First-principles data

SnSiC2 (space group P3m1), Bi substituting for Sn (site 3 of 3), 16.7% Bi by HSE06@PBE => calculated widest gap near the Fermi level 0.923 eV, calculated gap between filled and empty levels 0.923 eV, net spin moment of the cell 0.998 μB, largest spin moment on one atom 0.239 μB
In₃As₂Sb (space group I-4m2), (100) surface, 4.4 Å film by PBEsol => electron affinity 3.81 eV
Hf₈N₅ (space group P-4m2), neutral Hf vacancy (site 4 of 4), 26-atom cell, N-rich by r2SCAN => formation energy 0.98 eV
W₂MoS₃Se₃ (space group Cm), atomically thin sheet, 1 layer by vdW-DF2 (remark: doubtful) => electron affinity 4.57 eV
SnGe₂ZnO₄ (space group Pmm2) by SevenNet-0 (machine-learned potential) (remark: doubtful: it includes the strain energy of another functional's geometry) => formation energy -1.15 eV/atom
ZnAl (space group R-3m), (11-20) surface, 4.3 Å film by WC (remark: doubtful: it includes the strain energy of another functional's geometry) => surface energy 1.26 J/m2
In2SeS (space group P3m1), sheet, 3 layers by HSE06@PBE (remark: doubtful) => ionization energy 6.21 eV
anti-CdCl2-type Cs2O (space group R-3m), (11-20) surface, 4.1 Å film by PBE => electron affinity 1.30 eV; vs observed: Cs2O (R-3m): electron affinity 0.6 eV